| Compound | Space group | Case | Method | Nearest Br–Ru separation [Å] | Nearest Br–Al separation [Å] | off-centre distance of bromine from the closest ideal aluminum site (vacated) [Å] |
|---|---|---|---|---|---|---|
| RuAl | Pm-3m | Br trapped at a vacancy of Al, Br next to 8 Ru and 6 Al | r2SCAN | 2.54 | 3.11 | 0.00 |